DFT (LDA) predicts that CaTiO3 in the perovskite structure with 1 H_i and 1 Ti-site Ga per 8 f.u. (lowest-energy config. found, stress = 0, SG P1, pseudocubic a ≤ b ≤ c) (remark: not checked against measurements; the cell is polar, so this may be a frozen ferroelectric's response; includes local shifts around the defects) has an ionic polarization from formal charges of 4.2 μC/cm². ωB97M-V//PBE0-D3(BJ) predicts that the gas-phase reaction AlFI2 → AlI2 + F (remark: not checked against measurements) has a reaction enthalpy at 298 K of 625.8 kJ/mol.